Simulation summary

DFT (r2SCAN) gives the (10-10) surface of Cr2Al (P-3m1) (3.5 Å film) a work function of 3.9 eV. r2SCAN+rVV10 gives NiWP2(10-10) surface (P63/mmc, #194) (14.4 Å thin film) a work function of 5.1 eV. hybrid DFT (HSE06) gives Ca2Ag(100) surface (I4/mcm, #140) (14.8 Å thin film) a work function of 2.6 eV. r2SCAN+SOC gives Zr5Mo(110) surface (P4/mmm, #123) (9.3 Å thin film) a work function of 4.0 eV.